{"formula": "Ti3InN2", "sg": "#194", "case": "V_N^{0}, 48-atom supercell", "xc": "v2-sregTM", "N(E) within ~0.4 eV of EF [states/eV per atom]": 0.530}
{"formula": "Ag3Zn3Al", "sg": "#176", "xc": "r2SCAN+SOC", "N(E) within ~0.4 eV of EF [states/eV per atom]": 0.226}
{"formula": "PbSn2HgTe4", "sg": "#47", "xc": "SG4", "remark": "doubtful", "N(E) within ~0.4 eV of EF [states/eV per atom]": 0.291}
{"formula": "Hf2ZrIr9", "sg": "P4/mmm", "case": "Pd substituting for Ir (site 3 of 4), 2.78% Pd", "xc": "HSE06 hybrid DFT", "remark": "doubtful: the k-mesh, or the interpolation on it, may be too coarse", "N(E) within ~0.4 eV of EF [states/eV per atom]": 0.465}
{"formula": "Ba2Pd3AgSb4", "sg": "#115", "xc": "r2SCAN meta-GGA", "N(E) within ~0.4 eV of EF [states/eV per atom]": 0.435}
{"formula": "SrCuGe", "sg": "#129", "case": "V_Cu^{0}, 24-atom supercell", "xc": "HSE06 hybrid DFT", "N(E) within ~0.4 eV of EF [states/eV per atom]": 0.448}
{"formula": "Pd2AgZn", "sg": "#225", "xc": "LDA (VWN)", "N(E) within ~0.4 eV of EF [states/eV per atom]": 0.237}
{"formula": "Sc2Ge3Te6", "sg": "#8", "xc": "rVV10", "remark": "doubtful: it relaxed to a cell whose proportions differ from the given one's by over 8%", "N(E) within ~0.4 eV of EF [states/eV per atom]": 0.254}
{"formula": "ScNb2Si2", "sg": "#127", "xc": "r2SCAN meta-GGA", "N(E) within ~0.4 eV of EF [states/eV per atom]": 0.458}
{"formula": "Ta2Co", "sg": "I4/mcm", "case": "Na substituting for Ta, 1 in 16", "xc": "OFR2", "N(E) within ~0.4 eV of EF [states/eV per atom]": 0.966}
{"formula": "HfSnS2Te2", "sg": "#156", "case": "V_S^{0} (next to 3 Hf), 24-atom supercell", "xc": "optB88-vdW", "N(E) within ~0.4 eV of EF [states/eV per atom]": 0.518}
{"formula": "FeCo5Al6", "sg": "Cmmm", "xc": "WC", "N(E) within ~0.4 eV of EF [states/eV per atom]": 0.446}
{"formula": "Ir4Ni5", "sg": "#139", "case": "V_Ni^{0} (next to 6 Ir and 6 Ni), 27-atom supercell", "xc": "HSE06 hybrid DFT", "N(E) within ~0.4 eV of EF [states/eV per atom]": 0.849}
{"formula": "TiAl6", "sg": "#12", "case": "V_Al^{0} (next to 12 Al), 56-atom supercell", "xc": "HISS", "N(E) within ~0.4 eV of EF [states/eV per atom]": 0.436}
{"formula": "CaSb3", "sg": "#12", "case": "Sb_i^{0}, 32-atom supercell", "xc": "r2SCAN meta-GGA", "N(E) within ~0.4 eV of EF [states/eV per atom]": 0.263}
{"formula": "ZrTaMo2S8", "sg": "#25", "case": "Bi_Mo (site 1 of 2), site fraction 1/4", "xc": "r2SCAN+D3(BJ)", "N(E) within ~0.4 eV of EF [states/eV per atom]": 0.422}
{"formula": "Ca2MgCu4", "sg": "I4/mcm", "xc": "WC", "N(E) within ~0.4 eV of EF [states/eV per atom]": 0.456}
{"formula": "Sc3Si5", "sg": "P31m", "case": "Al substituting for Si (6-fold site), 1 in 15", "xc": "DFT-LDA", "N(E) within ~0.4 eV of EF [states/eV per atom]": 0.354}
{"formula": "MgZrCu4", "sg": "#216", "case": "V_Mg^{0}, 24-atom supercell", "xc": "optB88-vdW", "N(E) within ~0.4 eV of EF [states/eV per atom]": 0.556}
{"formula": "MgHfBi", "sg": "I4/mmm", "case": "Zr substituting for Hf, 1 in 10", "xc": "DFT-LDA", "N(E) within ~0.4 eV of EF [states/eV per atom]": 0.451}
{"formula": "Ti5Nb5Mo2", "sg": "#12", "xc": "TASK", "N(E) within ~0.4 eV of EF [states/eV per atom]": 1.257}
{"formula": "Ba5Al6", "sg": "#187", "xc": "r2SCAN+SOC", "N(E) within ~0.4 eV of EF [states/eV per atom]": 0.638}
{"formula": "SrGe2P2", "sg": "#166", "case": "C_P, site fraction 1/14", "xc": "r2SCAN meta-GGA", "N(E) within ~0.4 eV of EF [states/eV per atom]": 0.095}
{"formula": "La3ScSn12", "sg": "#123", "case": "N_i^{0}, 32-atom supercell", "xc": "BEEF-vdW", "remark": "doubtful", "N(E) within ~0.4 eV of EF [states/eV per atom]": 0.560}